Simulation summary

| compound | theory | remark | adatom binding energy relative to the free atom (negative = bound) [eV] |
|---|---|---|---|
| single-atom Bi on H-saturated diamond(111) (one H per top-layer C) | r2SCAN+rVV10 | this method missed its lab check on metal adatoms | -0.220 |
| a single S adatom on Ta(100) | r2SCAN+rVV10 | not checked against measurements | -7.535 |